Computed values

With r2SCAN, we obtain for an In atom (bonded to 5 O; 3.77 Å from the defect) at an O vacancy (charge 0; the missing O was bonded to 1 Ga and 3 Zn; nearest metals Ga at 1.6 Å, Zn at 1.8 Å, Zn at 1.8 Å, Zn at 3.1 Å and Ga at 3.4 Å) in a-InGaZnO$_{4}$ obtained at a quenching rate of 3 K ps⁻¹ (remark: such values missed their lab check, which had only other elements; a learned potential made the glass) a quadrupole coupling C_Q of ¹¹⁵In of 269 MHz and a field-gradient asymmetry η of 0.70.